Computed values

formula; symmetry; case; functional; remark; result
H-covered Ge(001)-2×1; -; "reaction GeH3SiH3(g) + H* → GeH3* + SiH4(g) (exchange with a surface group; the molecule's Ge atom gives one of its own H atoms to the leaving group, and takes the surface's) at a surface Ge atom, 2.56 nm² cell"; r2SCAN+rVV10; not checked against measurements; "binding energy before reaction (negative if bound) -0.37 eV; reaction energy ΔE, separated reactants → separated products -0.40 eV; reaction energy from separated reactants to adsorbed products, before desorption -0.61 eV; desorption energy of the volatile product 0.21 eV"
α-AlF3(01-12) at its sixfold site; -; reaction Al(C2H5)2* + F* → Al vacancy + AlF(C2H5)2(g) at a top Al atom (originally bonded to 6 F), 1.92 nm² cell; RPBE//r2SCAN+rVV10; "not checked against measurements; a state may be metastable"; ΔE_des of the etch product 1.32 eV
tetragonal WSi₂; I4/mmm; 0.2 at.% excess W; r2SCAN + dilute-defect thermodynamics; "this method missed its lab check on diffusion in compounds; may not be converged with the cell's size"; "c-axis effective activation energy for diffusion mediated by Si vacancies at 300 °C, E_f + E_m 1.95 eV; c-axis effective activation energy for diffusion mediated by W vacancies at 300 °C, E_f + E_m 12.64 eV; effective activation energy of Si interstitial diffusion along the c axis at 300 °C (formation + migration) 9.82 eV"
oxygen interstitial close to the amorphous HfO₂/amorphous Al₂O₃ interface; -; 0.9 Å into the amorphous Al2O3 from interface 2, bonded to 2 O at charge +2, bonded to 2 Al + 2 Hf at charge -2; HISS; "one site in one model; the defect moves or rebonds away from this site; not converged with the cell's size; the same calculation in HSE06 missed its lab check"; thermodynamic charge-state transition energy (0/-2) measured from the valence band top of amorphous HfO₂ 2.15 eV
normal spinel MgAl₂O₄; -; Ag incorporated on the Mg sublattice; DD-RSH-CAM; this method missed its lab check on levels; PL FWHM (300 K, electron capture, initial charge 0) 0.78 eV
orthorhombic TiSi₂; Cmcm; vacancy-mediated migration of Ag, on Si's site, paired with a vacancy of Si, axes a < c < b; optB86b-vdW on r2SCAN geometries; "not checked against measurements; activation energies built on it missed their lab check"; "migration barrier E_m (∥ [100]) 0.65 eV; upper bound on E_m for in-plane migration in (010) 0.65 eV; upper limit on the migration energy for diffusion in all three dimensions 2.15 eV; highest saddle-point energy for solute jumps, relative to the most stable solute–vacancy pair 0.65 eV"
wurtzite AlN; P6₃mc; C incorporated on the N sublattice paired with O incorporated on the N sublattice, charge +1, spin 1/2, about C1 symmetry, nucleus: Al with 3 N at 1.87 to 1.91 Å and 1 C at 1.95 Å, 1.95 Å from the atom with the most spin; PBEsol on HSE06 geometries; the isotropic part lacks core polarization; "isotropic ²⁷Al HFCC -1.55 MHz; ²⁷Al dipolar hyperfine coupling b (A_∥ = a_iso + 2b) 6.21 MHz"
non-crystalline In–Ga–Zn oxide with [In]:[Ga]:[Zn] = 3:2:1; -; "O atom (neighbours In at 2.06 Å (which has 5 O), In at 2.07 Å (5 O), In at 2.08 Å (6 O); 2.41 Å from the defect) at an O vacancy (charge +2; the missing O was bonded to 4 In; nearest metals In at 2.4 Å, In at 2.4 Å, In at 2.6 Å, In at 2.7 Å and Ga at 3.3 Å)"; LAK on r2SCAN geometries; "such values missed their lab check; a learned potential made the glass; includes a lasting rearrangement of the glass"; "C_Q(¹⁷O) 3.97 MHz; asymmetry parameter η of the electric field gradient tensor 0.46"
fluorinated α-Al2O3(0001), with 15.3 bridging F per nm², then modified (O replaced by 2 F: 2.2 per nm²); -; recoil ejection of AlF from the surface, kick along the outward normal to the group AlF as a whole, which has 4 Al-F bonds to the surface and whose Al lies 1.34 Å below the highest atom, 1.37 nm² cell at 0 K, one trajectory after a recoil of 13.36 eV, the departing fragment being the kicked atoms with any ligands that hung on them, less any that have broken away; r2SCAN molecular dynamics; -; "elevation gain of the departing fragment at 77.43 fs 3.55 angstrom; elevation gain of the departing fragment at 97.37 fs 4.05 angstrom; elevation gain of the departing fragment at 118.1 fs 4.54 angstrom"
bare amorphous HfO2; -; recoil ejection of Hf from the surface, kick along the outward normal to the Hf atom, which has 5 Hf-O bonds to the surface and lies 1.85 Å below the highest atom, 1.19 nm² cell at 0 K; DFT (r2SCAN); "not checked against measurements; a learned potential made the glass"; ΔE for removal of neutral Hf to infinity (all atoms frozen) 23.36 eV
Ga dangling bond (backed by two As and one O) with Si in place of the Ga near the interface of Al2O3 on Ga-terminated GaAs(001); -; 0.5 Å into the GaAs from interface 2, the lower cation-terminated (001) face of GaAs against Al2O3; DFT (r2SCAN); "one site in one model; shallow levels aren't counted"; "most stable defect charge state with the Fermi energy at the valence-band maximum of GaAs 1 e; equilibrium charge state with E_F at the conduction band edge of GaAs 0.00 e"
cubic ZnS; -; interstitial C, with the pure elements as reservoirs; rev-vdW-DF2 with HSE06 band edges; "a lower state may be missing; not checked against measurements"; "formation energy ΔE_f with the Fermi level at the center of the bandgap 5.46 eV; preferred defect charge q with the electron chemical potential at mid-gap 0.00 e"
reaction Mo(CH2CHCH2)Cp(CO)2* → Mo(CH2CHCH2)Cp(CO)* + CO* on Mo(110) precovered with 4.6 O per nm²; -; 1.75 nm² cell; harmonic transition-state theory on rev-vdW-DF2; "this method missed its lab check on clean surfaces' barriers; may be too fast, as any rise to the separated fragments isn't counted"; "base-10 logarithm of the forward reaction rate constant in s⁻¹ at 200 °C 8.9; base-10 logarithm of the forward reaction rate constant in s⁻¹ at 300 °C 9.6; base-10 logarithm of the forward reaction rate constant in s⁻¹ at 400 °C 10.1"
Ga-Zn-O in the amorphous phase (Ga:Zn at. ratio 5:1); -; "Ga atom (bonded to 4 O; 2.95 Å from the defect) at interstitial H (charge -1; as H on metal; nearest metals Ga at 1.6 Å, Ga at 1.7 Å, Ga at 2.8 Å, Ga at 3.0 Å and Ga at 3.1 Å)"; HSE06 on r2SCAN geometries; "such values missed their lab check; a learned potential made the glass; usually not the lowest form at this charge; the sign means little, as η is near 1"; C_Q (e²qQ/h) of ⁷¹Ga -10.6 MHz
TS2 of aqueous Si-N scission by HF₂⁻ (silicon nitride modeled as the cluster Si(NH₂)₃-NH₂); -; "no further explicit waters, etchant at 1 mol/L, associative path; at this point: Si-N breaks"; ωB97M-V/SMD//B3LYP-D4; -; "Wiberg bond index of the Si–N bond to the leaving group 0.14; IAO net charge q(Si) of the central atom 1.81 e; charge of the departing N atom in the intrinsic atomic orbital basis -0.86 e"
isolated slab with 6 metal-atom layers built from bulk P21/c Hf₀.₅Zr₀.₅O₂ in the (-111) orientation; -; Hf and Zr in alternate planes, with 2 H2O taken up on each face, doped with 2 Y for Hf and 1 O vacancy per 44 Å² cell, dopants in the outermost cation layer at the face with the higher vacuum level before doping; r2SCAN on r2SCAN+rVV10 geometries; "not checked against measurements; sensitive to the arrangement of H"; change with doping in E_vac(high) − E_vac(low), with high and low denoting the faces as ranked before doping -1.48 eV
3C-SiC; F-43m; C-on-Si antisite defect paired with a C-on-Si antisite defect, in its lowest form at each charge; hybrid DFT (HSE06); "the pair may not be bound; not checked against measurements"; "ΔE_f (q = 0) at a hydrostatic volume change ΔV/V_0 = -1.5% -438 meV; ΔE_f (q = 0) at a hydrostatic volume change ΔV/V_0 = +1.5% 423 meV; E_f(ε) − E_f(0) for charge state q = 0, biaxial strain ε = -2% in the (001) plane, most favorable orientation -820 meV; E_f(ε) − E_f(0) for charge state q = 0, biaxial strain ε = +2% in the (001) plane, most favorable orientation 728 meV; formation energy at -1% strain under [110] uniaxial stress relative to the unstrained crystal, charge state 0, energetically most favourable orientation -220 meV; formation energy at +1% strain under [110] uniaxial stress relative to the unstrained crystal, charge state 0, energetically most favourable orientation 193 meV"
non-crystalline In–Ga–Zn oxide with [In]:[Ga]:[Zn] = 3:1:1; -; "In atom (bonded to 6 O; 3.11 Å from the defect) at an O vacancy holding two H (charge +2; as one H on metal and a hydroxyl; the missing O was bonded to 3 In and 1 Zn; nearest metals In at 2.1 Å, In at 2.2 Å, Zn at 2.7 Å, In at 2.7 Å and Zn at 2.9 Å)"; LAK on r2SCAN geometries; "such values missed their lab check, which had only other elements; a learned potential made the glass"; ¹¹⁵In quadrupole coupling C_Q (eQV_zz/h) -138 MHz
amorphous SiO₂ with 4.1 OH/nm²; -; band of the antisymmetric C-H stretch of CH3 bonded to C (2 modes per cell) at the reacting site after the step (O)2Hf(NEtMe)2* + H2O → (O)2Hf(NEtMe)(OH)* + HNEtMe (earlier: Hf(NEtMe)4 binds at O-H and loses NEtMe as HNEtMe, then the grafted group loses NEtMe as HNEtMe to another O-H), 1.5 nm² cell; rev-vdW-DF2; "not checked against measurements; one small patch, and a learned potential made the glass; the product may have lower forms"; integrated IR absorption intensity per cell, polarised along the surface normal 5.3 km/mol
Si(111), with one CH3 on each top Si atom; -; one impact of a neutral 50 eV Ar atom, incident along the normal, on a line that passes 1.03 Å from H 2.3 Å above the top and 1.30 Å from H 2.3 Å above the top, slab at 0 K, depths below the host's highest atom, negative above it; r2SCAN molecular dynamics; one trajectory, not a mean; projectile kinetic energy at 327.4 fs 0.66 eV
polar orthorhombic (Pca21) HfO2 with Y on 6.25% of the cation sites and Mo on 3.12% of the cation sites; -; stress-free, one quasi-random Hf29Y2MoO64 cell, uniform polarization reversal with the polar and spacer layers swapping roles; DFT (r2SCAN); "the same calculation in r2SCAN+rVV10 missed its lab check; another path to the same state is lower; real films switch at far lower fields"; "intrinsic coercive field for forward switching, from the steepest slope of the energy path 16.4 MV/cm; E_c,int from the path's maximum slope, backward direction 14.0 MV/cm"
MnCl₂ (10-14) surface; -; reaction Mn(NMe2)2* → Mn vacancy + Mn(NMe2)2(g) at a top Mn atom (originally bonded to 5 Cl), 1.58 nm² cell; RPBE//r2SCAN+rVV10; not checked against measurements; ΔE_des of the etch product 0.94 eV
Te-site-doped 2H-MoTe₂ (P63/mmc) with an atomic ratio F/(Te + F) of 2.08% (5.4×10²⁰ cm⁻³); -; bulk layered crystal, periodic array of neutral dopants, at the undoped r2SCAN+rVV10 lattice, site symmetry m, no spin-orbit coupling; r2SCAN on r2SCAN+rVV10 geometries; "not checked against measurements; another form is close in energy, and other methods may prefer it; one dopant per cell can't show mixed charge states"; number of mobile carriers per dopant in the bands of the host 0.00
indium-doped wurtzite GaN (8.33% of cation sites); -; (0001) film at +2% biaxial strain, one quasi-random Ga44In4N48 cell; r2SCAN+rVV10; -; σ_∥ (mean in-plane stress, tensile positive) 7.9 GPa